* bare Al(111) surface, ordered monolayer of the carboxylic acid C7H5F9O2 (R-COOH → RCOO* + ½ H2, R = 1H,1H,2H,2H-perfluorohexyl), surface density 3.63 molecules per nm², 1 in each cell: r2SCAN+rVV10 on rev-vdW-DF2 geometries (remark: not checked against measurements) work function of the unfunctionalized surface 4.17 eV